| compound | case | method | remark | quadrupole coupling C_Q of ¹¹⁵In [MHz] | field-gradient asymmetry η |
|---|---|---|---|---|---|
| InGaZnO4 in the amorphous phase | In atom (bonded to 5 O; 2.73 Å from the defect) at an O vacancy holding one H (charge -1; as H on metal; the missing O was bonded to 1 In and 3 Zn; nearest metals In at 1.4 Å, Zn at 2.2 Å, Zn at 2.4 Å, Zn at 3.0 Å and In at 3.2 Å) | r²SCAN | such values missed their lab check, which had only other elements; a learned potential made the glass; metals trap two of the electrons, and in HSE06 such forms are almost never as stable as charge +1; includes a lasting rearrangement of the glass | 273 | 0.72 |
| amorphous In2O3 | In atom (bonded to 6 O; 2.95 Å from the defect) at interstitial H (charge +1; as a hydroxyl; nearest metals In at 2.5 Å, In at 2.6 Å, In at 2.9 Å, In at 3.1 Å and In at 3.3 Å) | r²SCAN | such values missed their lab check, which had only other elements; a learned potential made the glass; the structure isn't a minimum in HSE06 | -141 | 0.33 |
| amorphous In-Ga-Zn-O (In:Ga:Zn = 3:1:1) | In atom (bonded to 5 O at 2.06 to 2.24 Å), no defects, quench #1 | r²SCAN | such values missed their lab check, which had only other elements; a learned potential made the glass | 113 | 0.59 |
| amorphous In-Ga-Zn oxide (In:Ga:Zn = 10:1:1) | In atom (neighbours O at 2.04, 2.07, 2.13 and 2.53 Å; H at 1.84 Å; nearest metal In at 3.22 Å; 1.84 Å from the defect) at an O vacancy holding one H (charge +1; as H on metal; the missing O was bonded to 3 In and 1 Zn; nearest metals In at 2.1 Å, In at 2.2 Å, Zn at 2.4 Å, In at 2.8 Å and In at 3.4 Å) | LAK on r2SCAN geometries | such values missed their lab check, which had only other elements; a learned potential made the glass; the sign means little, as η is near 1 | 179 | 0.97 |